According to PBE+D4+SOC, triclinic In₂GaAlSe₃S₃ in P1 has an enthalpy of mixing ΔH_mix from the R3 end members In₂GaAlSe₆ and In₂GaAlS₆ of 10.56 meV atom⁻¹.